Calculated properties

compound, case, functional, result
gaseous Zn(NCO)2, -, PBE0-D3(BJ), "Zn-N bond distance, center to ligand 1.768 Å; q(Zn) of the central atom, IAO 1.46 e; net Bader charge on the Zn center 1.26 e"
the product complex of the gas-phase ligand exchange Cu(iPr-amd) + Zn(C2H5)2 → Cu(C2H5) + Zn(iPr-amd)(C2H5), "singlet; iPr-amd: N,N'-diisopropylacetamidinate", ωB97X-D3(BJ), separation of the zinc and nitrogen atoms between which the reaction forms a bond 2.01 Å; Mayer bond index of the Zn-N bond that the reaction creates 0.60
gaseous Zn(NEtMe)⁻, "singlet, anion of: (ethylmethylamido)zinc", ωB97X-D3(BJ), Zn–N interatomic distance 2.054 Å